Simulation summary

O at the Σ17 (530)[001] symmetric tilt grain boundary in bcc Mo (one solute atom per 0.87 nm²) was studied in RPBE (remark: the same calculation in r2SCAN missed its lab check), where its segregation energy at the most stable site, relative to an interstitial site in bulk Mo (negative = favorable segregation) equals -2.09 eV.